Measurements on unstrained WSe2 (layer-type, P63/mmc) find a band gap of 1.2 eV. When 2H-tungsten(IV) selenide ((0001) biaxial strain, ε = -3%) is calculated with DFT-LDA, the computed band gap is 0.8 eV.

When VCo2 in P-3m1 is calculated with GGA-PBE, the density of states at the Fermi level is 1.343 states/eV per atom, the mean Fermi velocity is 2.656 10⁵ m/s, the spin polarisation near the Fermi level is -24.58 % and the largest spin moment on one atom is 0.864 μB.

When orthorhombic NiCu7 in Cmmm, orthorhombic is calculated with GGA-PBE, the longest distance from Ni to its first shell of neighbours is 2.569 Å.

We ran SevenNet-0 (machine-learned potential) on cubic Fe13Si3 in Pm-3m, cubic (remark: without LO-TO splitting) and found that its highest zone-center phonon frequency is 338 cm⁻¹.

When MnFeCo2Ni4 in C2/m is calculated with PET-OMat-S (machine-learned potential), the volume is 11 Å³ per atom.

When unstrained CoAl (B2, Pm-3m) is measured, the Young's modulus is 294 GPa. When B2 cobalt monoaluminide in Pm-3m, cubic (keeping the CoFe lattice) is calculated with PET-OMat-S (machine-learned potential), the shear modulus (Hill average) is 105.3 GPa, the Young's modulus (Hill average) is 265.4 GPa, the elastic constant C11 is 271.6 GPa, the elastic constant C12 is 140.2 GPa and the elastic constant C44 is 144.6 GPa.

When monoclinic Co2PAs2Cl in P2_1, monoclinic is calculated with SevenNet-0 (machine-learned potential), the formation energy is -0.3 eV per atom.

We ran GGA-PBE on hexagonal CaTiCo10 in P6/mmm, hexagonal (-4.5% biaxial (0001) strain at constant perpendicular cell length) (remark: doubtful) and found that its mean distance to the nearest neighbour is 2.374 Å, its shortest distance from Ca to its first shell of neighbours is 2.632 Å and its longest distance from Ca to its first shell of neighbours is 2.632 Å.

In experiments on Na (Im-3m), the C44 is 4.2 GPa (bcc) and the Poisson's ratio is 0.34 (bcc, 298 K). We ran optB88-vdW on cubic elemental sodium in Im-3m, cubic and found that its elastic constant C44 is 7.07 GPa and its Poisson's ratio (Hill average) is 0.309.

We ran GGA-PBEsol on rhombohedral lead zirconate titanate 50/50 in R3m, rhombohedral and found that its mean electron effective mass is 1.19 electron masses.

When orthorhombic TiZrGe in Cmcm, orthorhombic ((001) biaxial strain, ε = -2.4%) is calculated with GGA-PBEsol, the lattice constant a is 3.735 Å, the lattice constant b is 9.785 Å, the lattice constant c is 5.685 Å, the density is 6.768 g/cm³, the mean distance to the nearest neighbour is 2.615 Å and the shortest distance from Ti to its first shell of neighbours is 2.578 Å.

When monoclinic SiGe5P8 in Pm, monoclinic is calculated with PET-OMat-S (machine-learned potential), the lowest optical phonon at the zone centre (negative if imaginary) is -146.9 cm⁻¹.

When tetragonal MnFeCo3Pd3 in P4mm, tetragonal is calculated with GGA-PBE, the density of states within about 0.2 eV of the Fermi level is 0.937 states/eV per atom, the spin polarisation near the Fermi level is -64.04 % and the largest spin moment on one atom is 3.697 μB.

When trigonal NbSiC2 in P3m1, trigonal (P3m1 configuration, 38% heteroatomic pairs) is calculated with r²SCAN (remark: doubtful: it includes the strain energy of another functional's geometry), the energy relative to the P3m1 order with 25% unlike pairs is 67.14 meV/atom.

We ran SevenNet-0 (machine-learned potential) on hexagonal gadolinium sesquioxide in P-3m1, trigonal (uniaxial strain ∥ [1-100]: -4.5%, transverse dimensions constant) and found that its energy relative to the unstrained cell is 21.18 meV/atom and its uniaxial stress, positive in tension is -10.76 GPa.

We ran GGA-PBE on Cd2SeSO8 in Amm2 (-1.6% biaxial strain in the (001) plane) and found that its volume is 14 Å³ per atom.